The band of the antisymmetric N-H stretch of weakly hydrogen-bonded NH2 bonded to Si (4 modes per cell) at the reacting site before the step N-H* + HfCl4 → N-HfCl3* + HCl on β-Si3N4(0001) covered with NH2 (6.0 nm⁻²) and NH (6.0 nm⁻²) (simulation cell of 1.5 nm²) was studied in rev-vdW-DF2 (remark: not checked against measurements), where its infrared intensity (per cell, field normal to the surface) equals 15 km/mol.

The band of the Si-O stretch of OH bonded to Si (mixed with the motion of the slab's own bonds; 3 modes per cell) at the reacting site after the step Ga-O-H* + HfCl4 → Ga-O-HfCl3* + HCl (earlier: GaMe3 binds at O-H and loses Me as CH4, then H2O replaces the grafted group's Me with OH, releasing CH4 (twice)) on α-cristobalite SiO2(101) with 4.9 single silanols per nm² (1.6 nm² cell) was studied in DFT (PBEsol) (remark: not checked against measurements; another conformer than in r2SCAN+rVV10; the product may have lower forms), where its infrared intensity (per cell, field normal to the surface) equals 72 km/mol.